HSE06 on r2SCAN geometries run on amorphous form of InGaZnO4, O atom (bonded to 1 In and 2 Ga; 3.19 Å from the defect) at interstitial H (charge -1; as H on metal; nearest metals In at 1.8 Å, In at 2.0 Å, Ga at 3.0 Å, Ga at 3.0 Å and In at 3.1 Å) (remark: such values missed their lab check; a learned potential made the glass; usually not the lowest form at this charge; includes a lasting rearrangement of the glass) finished: electric quadrupole coupling constant C_Q of the O-17 nucleus = 5.52 MHz